{"formula": "La₈OPd₂S₃Se₂", "sg": "C2/m", "case": "P = 3 GPa", "xc": "PBEsol", "volume per atom [Å³/atom]": 24}
{"formula": "CrC", "sg": "Fm-3m", "case": "-2% biaxial strain in the (001) plane", "xc": "MACE-MPA-0 (machine-learned potential)", "volume per atom [Å³/atom]": 8}